Computed values

r2SCAN ΔSCF on r2SCAN+rVV10 geometries gives an N atom (bonded to 2 C and Hf, and to Ti of the surface; N-C 1.46 to 1.47 Å, N-Hf 2.29 Å, N-surface Ti 2.28 Å; one of 2 alike) of intact adsorbed HfCp(NMe2)3 on bare TiN(100) (coverage 0.86 per nm²) (remark: not checked against measurements) an initial-state part of the N 1s shift (relative to N bonded to 2 C and Hf in gaseous HfCp(NMe2)3, after adding the adsorbate-free surface's work function) of 0.84 eV.
r2SCAN ΔSCF on r2SCAN+rVV10 geometries predicts that an N atom (in C6H18HfN3; bonded to 2 C and Hf) of the adsorbed product of the step Hf(NMe2)4 → Hf(NMe2)3* + NMe2* on bare Mo(110) (coverage 0.89 per nm²) (remark: not checked against measurements; the product may have lower forms) has an initial-state contribution to the N 1s core-level shift relative to N bonded to 2 C and Hf in gas-phase Hf(NMe2)4, with the work function of the adsorbate-free surface added of 1.60 eV.
PBEsol ΔSCF on HSE06 geometries gives an N atom (bonded to 2 Si at 1.74 to 1.75 Å and 1 Ga at 1.92 Å; 3.0 Å from the defect's centre; 1.1 Å into the amorphous Si3N4 from the interface at the Ga face (0001) of GaN) at an N vacancy (charge 0; spin moment 1 μB; 1.4 Å into the GaN from the interface at the Ga face (0001) of GaN) in a stack of Si₃N₄/GaN structure with polar interfaces (remark: atoms' shifts narrowly missed their lab check; one small model of the interface; includes this model's interface dipole) a N 1s binding energy shift due to initial-state effects, relative to the line averaged over the GaN interior before the defect is introduced of -0.58 eV and a final-state shift ΔE_fin(N 1s) relative to the defect-free GaN interior mean of 0.34 eV.
r2SCAN ΔSCF on r2SCAN+rVV10 geometries gives an N atom (in C6H16N, which has no bond to the surface; bonded to H and 3 C) of reacted NEt3 (turned into C6H16N (with H from the slab, with no bond to the surface)) on Ru(0001)-(1×1)-H with H in all fcc hollows (adsorbed at an areal density of 0.99/nm²) (remark: not checked against measurements; other products may be lower) an initial-state part of the N 1s shift (relative to N bonded to 3 C in gaseous NEt3, after adding the adsorbate-free surface's work function) of 5.43 eV.
PBEsol ΔSCF on HSE06 geometries gives an N atom (bonded to 3 Si at 1.71 to 1.78 Å; 1.8 Å from the defect's centre; 0.6 Å into the amorphous Si3N4 from the interface) at a Si dangling bond (backed by three N) (charge 0; spin moment 1 μB; 2.3 Å into the amorphous Si3N4 from the interface) in a stack of model 2 of the SiO₂/Si₃N₄ interface (remark: atoms' shifts narrowly missed their lab check; one small model of the interface) a N 1s core-level shift in the initial-state approximation, relative to the average for atoms inside the amorphous Si₃N₄ in the absence of the defect of 0.23 eV and a core-hole screening part of the nitrogen 1s XPS peak shift from the mean position inside the defect-free amorphous Si₃N₄ layer of 0.11 eV.
r2SCAN ΔSCF on r2SCAN+rVV10 geometries predicts that a surface N atom (bonded to 2 H, and to O of the adsorbate; accepting an H bond from N; 0.6 Å above the adsorbate-free surface's top heavy atom) beside reacted atomic O (turned into H2NO (with NH2 from the slab, on Si)) on β-Si₃N₄(0001) surface with 6.0 NH₂ and 6.0 NH groups per nm² (adsorbed at an areal density of 0.67/nm²) (remark: its lab check passed, but had no case like this; other products may be lower) has an initial-state term of ΔE_B(N 1s) relative to the substrate line of 3.14 eV.